First-principles data

Q: What does r2SCAN ΔSCF give for interstitial Au (Au_{i}) in wurtzite GaN (charge +1, atom: Au with 2 N at 1.97 to 2.04 Å and 4 Ga at 2.26 to 2.73 Å, part of the defect) (remark: such values missed their lab check, which had only other elements; the frozen core may make Au's shifts too large)?
A: The Au 4f XPS chemical shift vs. Au on the Ga site (q = -2) is 3.85 eV, the Au 4f initial-state CLS vs. Au_Ga (q = -2) is 3.88 eV and the final-state component of the Au 4f CLS (vs. Au_Ga with q = -2) is -0.03 eV.